Calculated properties

Task: estimate the LDA result for a neutral Li interstitial in GeSi3O8 [C2] (24-atom cell, from the pure elements) (remark: doubtful: it includes the strain energy of another functional's geometry).
Answer: ΔEf -0.28 eV